DFT results

Crystal  Space group  System  Functional  Result
BaBi2Rb4  R3m, rhombohedral  element: Ba  PBEsol, harmonic  wavenumber of the softest Γ-point optical mode from DFT-PBEsol (negative when imaginary) 32 cm^-1; highest zone-centre vibrational frequency in PBEsol neglecting LO–TO splitting 94 cm^-1; lowest phonon frequency at cell-doubling q-points (PBEsol, negative if imaginary) 11 cm^-1; most negative phonon frequency (PBEsol, 0 if no imaginary modes) 0 cm^-1; maximum lattice vibrational frequency at the PBEsol level 98 cm^-1; average phonon wavenumber in GGA-PBEsol 57 cm^-1
rubidium germanium trichloride (RbGeCl3)  R3m, rhombohedral  element: Rb  PBEsol, harmonic  wavenumber of the softest Γ-point optical mode from DFT-PBEsol (negative when imaginary) 25 cm^-1; highest zone-centre vibrational frequency in PBEsol neglecting LO–TO splitting 151 cm^-1; lowest phonon frequency at cell-doubling q-points (PBEsol, negative if imaginary) -36 cm^-1; most negative phonon frequency (PBEsol, 0 if no imaginary modes) -36 cm^-1; maximum lattice vibrational frequency at the PBEsol level 278 cm^-1